Calculated properties

1. hcp Hf (space group P63/mmc), (10-10) surface plane, 10.9 Å thick film: revPBE (remark: doubtful: it includes the strain energy of another functional's geometry) surface energy σ 1.79 J m⁻²
2. Bi2SSe2 (space group R-3m), sheet, 2 layers: HSE06 hybrid DFT ionization energy 5.93 eV
3. hexagonal molybdenum nitride (MoN) (space group P63/mmc), (11-20) surface plane, 7.1 Å thick film: DFT (PBEsol) calculated VBM–CBM gap 0.00 eV; vs experimental value: bulk MoN (phase not stated): band gap = 0 eV (a metal, no gap)
4. TiSiC2 (space group R3m), under -1% of biaxial strain in the (0001) plane (on the ordered crystal's own axes): DFT (PBEsol) lattice parameter a 3.138 angstrom, cell length c 16.07 angstrom
5. monoclinic intermetallic TaW5Mo2 (space group Pm): DFT (PBEsol) lattice parameter a 2.743 angstrom, b lattice parameter 4.468 angstrom, cell length c 10.35 angstrom
6. rhombohedral indium gallium aluminum arsenide (In2GaAl2As5) (space group R3m), (11-20) surface plane, 6.3 Å thick film: DFT-LDA calculated VBM–CBM gap 0.45 eV
7. zirconium vanadium sulfide (ZrVS4), freestanding sheet: PW91 work function φ 6.02 eV
8. δ-TiN, (110) surface plane, 6.0 Å thick film: PET-OMAD-S (machine-learned potential) surface energy σ 3.10 J m⁻²
9. pyrite-type PdSb2, (001) surface plane, 9.7 Å thick film: SevenNet-l3i5 (machine-learned potential) surface energy σ 0.35 J m⁻²
10. gallium sulfide (GaS), neutral Va(Ga) defect in a sheet, periodic cell with 36 atoms: DFT (PBE) thickness between the outermost atoms 4.703 angstrom, mean outward relaxation of the nearest neighbours around the defect 0.111 angstrom, largest displacement of a host atom 0.792 angstrom
11. orthorhombic tin oxide (SnO) (space group Pmn21): rev-vdW-DF2 average electron effective mass 0.34 m_0
12. cubic intermetallic TaW (space group Pm-3m), (110) surface plane, 4.6 Å thick film: r2SCAN meta-GGA work function φ 4.69 eV
13. trigonal intermetallic LiIn2 (space group P-3m1), (0001) surface plane, 7.2 Å thick film: DFT (PBE) mean NN distance 3.094 angstrom, slab thickness between the outermost nuclei 4.847 angstrom, separation of the closest pair of atoms 3.094 angstrom
14. orthorhombic tantalum tungsten molybdenum silicide (Ta2WMoSi8) (space group Cmm2), (010) surface plane, 12.0 Å thick film: DFT (PBEsol) calculated VBM–CBM gap 0.00 eV
15. orthorhombic SnNiO2Cl2 (space group Pmm2), freestanding sheet, 2-layer-thick film: rev-vdW-DF2 total magnetic moment per atom 0.34 μ_B/atom
16. perovskite MgKF3, Hg(K) defect, substituted fraction x = 1/7: DFT (PBEsol) total spin magnetic moment of the cell 1 μB, largest local spin magnetic moment μ_spin 0.406 μB